Computed values

DFT-r2SCAN predicts that a neutral vacant La site in BaLa2ZnS5 (barium lanthanum zinc sulfide) (I4/mcm) (La-rich) has an energy of formation of 8.52 eV.
DFT-r2SCAN gives a neutral vacant O site in LaP5O14 (P21/c) (site 4e at 0.27 0.09 0.38, O-rich) an energy of formation of 3.86 eV.